Simulation summary

- clean aluminum (111) surface, ordered monolayer of the amine C18H39N (R-NH2 → RNH2*, R = octadecyl), 4.15 molecules per nm², 2 per cell: BEEF-vdW on rev-vdW-DF2 geometries (remark: not checked against measurements) bare-surface work function Φ0 4.27 eV
- clean iridium (111) surface, ordered monolayer of the sulfonic acid C6H6O3S (R-SO3H → RSO3* + ½ H2, R = phenyl), 4.49 molecules per nm², 2 per cell: optB88-vdW on rev-vdW-DF2 geometries (remark: not checked against measurements; noisy by about 0.05 eV) bare-surface work function Φ0 5.77 eV